Crystal; Symmetry; System; Functional; Remark; Result; experiment
Ca6Mg2N; #225; -; DFT (r2SCAN); -; density of states within about 0.2 eV of the Fermi level 0.796 states/eV per atom; -
PtAg2CuAl4; P3m1; -; vdW-DF-C09; -; density of states within about 0.2 eV of the Fermi level 0.182 states/eV per atom; -
Pt2ZnSi2; #164; at 8 GPa; DFT-PBEsol; -; "density of states within about 0.2 eV of the Fermi level 0.301 states/eV per atom; elastic constant C11 -14.69 GPa; elastic constant C12 481.2 GPa; elastic constant C13 167.8 GPa; elastic constant C33 191.9 GPa; elastic constant C44 41.63 GPa"; -
BaBi2; #11; -; DFT (r2SCAN); -; density of states within about 0.2 eV of the Fermi level 0.155 states/eV per atom; -
MnS; #225; -; r2SCAN+SOC; not the ground state; "density of states within about 0.2 eV of the Fermi level 0.342 states/eV per atom; largest spin moment on one atom 4.300 μB; largest orbital moment on one atom, in size 0.003 μB"; ordered moment = 5 μB (α, for Mn, low temperature, neutron diffraction)
Hf5Cd4Al; #123; +0.5% biaxial strain in the (001) plane; mBEEF; -; density of states within about 0.2 eV of the Fermi level 0.861 states/eV per atom; -
Ba2Fe2Rh2As3P; #5; at 4.5 GPa; DFT-PBEsol; -; density of states within about 0.2 eV of the Fermi level 0.542 states/eV per atom; -
Ba4Pt2AuZn; P-6m2; +2.4% biaxial strain in the (11-20) plane; sX-LDA; -; density of states within about 0.2 eV of the Fermi level 0.653 states/eV per atom; -
Cd4MnPd5; #123; -; hybrid DFT (HSE06); not the ground state; "density of states within about 0.2 eV of the Fermi level 0.279 states/eV per atom; spin polarisation near the Fermi level 0.78 %; largest spin moment on one atom 4.485 μB"; -
MoNbC2; #187; at 5 GPa; mBEEF; -; "density of states within about 0.2 eV of the Fermi level 0.392 states/eV per atom; mean Fermi velocity 4.526 10⁵ m/s"; -
MnFe3Co3Pt; Pmm2; +2.4% biaxial strain in the (010) plane, other dimensions held; BEEF-vdW; -; "density of states within about 0.2 eV of the Fermi level 0.826 states/eV per atom; spin polarisation near the Fermi level -52.53 %; largest spin moment on one atom 3.152 μB; energy relative to the unstrained cell 16.32 meV/atom; mean in-plane stress, positive in tension 8.345 GPa"; -
NbPd2; #71; at 6 GPa; DFT (r2SCAN); -; "density of states within about 0.2 eV of the Fermi level 0.573 states/eV per atom; mean Fermi velocity 5.904 10⁵ m/s"; -
BaTi2TlO6; #8; -; AM05; -; density of states within about 0.2 eV of the Fermi level 0.446 states/eV per atom; -
CsIrF6; #166; -; vdW-DF-C09; doubtful: the average over energy may be far from the value at the Fermi level itself, and can even change the other way; density of states within about 0.2 eV of the Fermi level 0.965 states/eV per atom; -
YC; #225; -; HISS+SOC; -; "density of states within about 0.2 eV of the Fermi level 0.678 states/eV per atom; mean Fermi velocity 6.468 10⁵ m/s; energy relative to the Cmcm structure 178.3 meV/atom"; -
CaCu2Al; P63/mmc; -; DFT (LDA); -; density of states within about 0.2 eV of the Fermi level 0.451 states/eV per atom; -
Ti4AlPbC2; #187; -; DFT-PBEsol; -; density of states within about 0.2 eV of the Fermi level 0.346 states/eV per atom; -
PtCoO2; #166; -3% uniaxial strain along [1-100], other dimensions held; DFT-PBEsol; -; "density of states within about 0.2 eV of the Fermi level 0.182 states/eV per atom; mean Fermi velocity 6.147 10⁵ m/s; energy relative to the unstrained cell 11.34 meV/atom; uniaxial stress, positive in tension -12.52 GPa"; -
CuFeS2; #115; on the lattice of CuAlS2; DFT (LDA); -; "density of states within about 0.2 eV of the Fermi level 0.992 states/eV per atom; mean Fermi velocity 2.835 10⁵ m/s; spin polarisation near the Fermi level -16.40 %; largest spin moment on one atom 1.497 μB"; unstrained CuFeS2 (chalcopyrite, I-42d): ordered moment = 3.9 μB (for Fe)
Zr2N2Te; #194; -; DFT (LDA); -; density of states within about 0.2 eV of the Fermi level 0.120 states/eV per atom; -
TaVSSe3; #156; on the lattice of TaSnSSe3; DFT (LDA); -; "density of states within about 0.2 eV of the Fermi level 0.706 states/eV per atom; spin polarisation near the Fermi level 41.51 %; largest spin moment on one atom 1.164 μB"; -
Ag7Al; #47; -; LAK; -; density of states within about 0.2 eV of the Fermi level 0.278 states/eV per atom; -
Hf2NbS5Te; #156; -; DFT (r2SCAN); -; density of states within about 0.2 eV of the Fermi level 0.368 states/eV per atom; -
HfSnS2Se2; Cm; -; optB88-vdW; -; "density of states within about 0.2 eV of the Fermi level 0.226 states/eV per atom; shear modulus (Hill average) 16.53 GPa; Young's modulus (Hill average) 42.09 GPa; Poisson's ratio (Hill average) 0.273"; -